First-principles data

Q: What does MACE-MPA-0 (machine-learned potential) give for a C-for-N substitution (C_N) in ordered Ca2NCl0.5I0.5 (R-3m) (substituted fraction x = 1/8)?
A: The ΔE_sub is 3.45 eV.

Q: What does r2SCAN give for a Cl-for-O substitution (Cl_O) (next to 1 Bi) in Bi1 La6 O12 (R-3) (substituted fraction x = 1/24)?
A: The ΔE_sub is -0.52 eV.

Q: What does HSE06+D3(BJ) give for a Pb-for-Sb substitution (Pb_Sb) (3-fold site) in Sb4 Te7 Y1 (P-3m1) (substituted fraction x = 1/12)?
A: The ΔE_sub is -1.49 eV.

Task: estimate the PET-MAD-S 1.6 (machine-learned potential) result for Ga substituting for Sn (next to 3 S and 3 Se) in Pb3Sn3S4Se2 (P-1) (1 in 9).
Answer: ΔE_sub 0.15 eV

Task: estimate the r2SCAN result for Sb substituting for P (site 4 of 8) in In3GaP4 (R3m) (1 in 24).
Answer: ΔE_sub 0.80 eV

Q: What does PET-OMat-S (machine-learned potential) give for Y substituting for La in LaTiPO (P4/nmm) (1 in 8)?
A: The ΔE_sub is 0.13 eV.

Task: estimate the PET-OMAD-S (machine-learned potential) result for a Nb-for-Ca substitution (Nb_Ca) in infinite-layer CaCuO2 (substituted fraction x = 1/8).
Answer: ΔE_sub 0.09 eV

Task: estimate the r2SCAN result for Lu substituting for Sc in thortveitite (Sc2Si2O7) (C2/m) (1 in 6).
Answer: ΔE_sub -0.24 eV

Q: What does optPBE-vdW give for P substituting for N in CaCo2Si2N (I4/mmm) (1 in 5) (remark: doubtful: it includes the strain energy of another functional's geometry)?
A: The ΔE_sub is 2.40 eV.

Task: estimate the r²SCAN+D3(BJ) result for a Sb-for-S substitution (Sb_S) (site 2 of 5) in ordered HfSnS2.5Se1.5 (Pm) (substituted fraction x = 1/10).
Answer: ΔE_sub 3.38 eV

Q: What does N12 give for Sb substituting for P (site 2 of 2) in CaP2N4 (Cc) (1 in 8) (remark: doubtful: it includes the strain energy of another functional's geometry)?
A: The ΔE_sub is 4.12 eV.

Task: estimate the HSE06 result for Mn substituting for Ni in Hf4NiSi (I422) (1 in 4) (remark: doubtful: it includes the strain energy of another functional's geometry).
Answer: ΔE_sub 2.54 eV